Simulation summary

| Crystal | System | Functional | Remark | Result |
|---|---|---|---|---|
| pre-reaction complex of the gas-phase ligand exchange ScBr3 + In(CH3)3 → Sc(CH3)Br2 + In(CH3)2Br | multiplicity = 1 | ωB97X-D3(BJ) | - | ΔS with respect to the free reactants at 298 K and 1 bar -161.7 J/(mol K); total Hirshfeld charge of the reactant 1 fragment -0.32 e |
| intermediate of the gas-phase oxidative addition Rh(EtCp) + GeH4 → RhH(EtCp)(GeH3) | spin triplet, original bonds retained alongside the new ones | ωB97X-D3(BJ) | - | ΔS with respect to the free reactants at 298 K and 1 bar -142.4 J/(mol K); total Hirshfeld charge of the reactant 1 fragment 0.11 e; net spin population on the first reactant fragment 1.85 |
| product-side complex on the gas-phase ligand-exchange pathway from HfCl4 + GeH4 to HfHCl3 + GeH3Cl | multiplicity = 1 | ωB97X-D3(BJ) | - | ΔS with respect to the free reactants at 298 K and 1 bar -117.3 J/(mol K); total Hirshfeld charge of the reactant 1 fragment -0.10 e |
| product-side complex on the gas-phase ligand-exchange pathway from MoH(O)2Cl + AlH3 to MoH2(O)2 + AlH2Cl | multiplicity = 1 | ωB97X-D3(BJ) | - | ΔS with respect to the free reactants at 298 K and 1 bar -152.2 J/(mol K); bond length d_O–Al of the additional bond between the two reacting species 1.81 Å; Mayer bond order for the additional inter-reactant O-Al bond 0.77; total Hirshfeld charge of the reactant 1 fragment -0.03 e |
| the reactant complex of the gas-phase protolysis Al(CH3CH(CH3)O)(CH3O)(CH3) + CH3OH → Al(CH3CH(CH3)O)(CH3O)2 + CH4 | singlet | ωB97X-D3(BJ) | - | ΔS with respect to the free reactants at 298 K and 1 bar -163.1 J/(mol K); total Hirshfeld charge of the reactant 1 fragment -0.27 e |
| product-complex minimum on the gas-phase potential energy surface for the protolysis Ir(CH3O)2F4 + CH3OH → Ir(CH3O)3F3 + HF | quartet state | ωB97X-D3(BJ) | - | ΔS with respect to the free reactants at 298 K and 1 bar -149.1 J/(mol K); total Hirshfeld charge of the reactant 1 fragment -0.19 e; net spin population on the first reactant fragment 2.50 |
| product-side complex on the gas-phase ligand-exchange pathway from MoO2I2 + Al(C2H5)3 to MoO2(C2H5)I + Al(C2H5)2I | multiplicity = 1 | ωB97X-D3(BJ) | - | ΔS with respect to the free reactants at 298 K and 1 bar -200.1 J/(mol K); bond length d_O–Al of the additional bond between the two reacting species 1.87 Å; Mayer bond order for the additional inter-reactant O-Al bond 0.61; total Hirshfeld charge of the reactant 1 fragment -0.02 e |
| an intermediate of the gas-phase reaction Mo(N(CH3)2)4 + cyclo[NHSiH2NHSiH2] → Mo(NHSiH2NHSiH2N(CH3)2)(N(CH3)2)3 | singlet, whose only reacting bonds are the old Mo-N and the old Si-N and the new Si-N, off the path; second reactant: a molecular model of a silazane ring of two Si; surface modeled: silicon nitride | ωB97X-D3(BJ) | a structure keeps a stray imaginary mode | ΔS with respect to the free reactants at 298 K and 1 bar -213.2 J/(mol K) |